1. Sr2PtH6 (strontium platinum hydride) (space group Cmce, orthorhombic), (110)-oriented surface, t_film = 5.1 Å: GGA-PBEsol ionization energy 4.14 eV
2. TaVO5 (tantalum vanadium oxide) (space group P4/n, tetragonal), (100)-oriented surface, t_film = 3.4 Å: HSE06 hybrid DFT (remark: doubtful: the cell's symmetry or starting geometry may have kept it from a lower structure) ionization energy 7.52 eV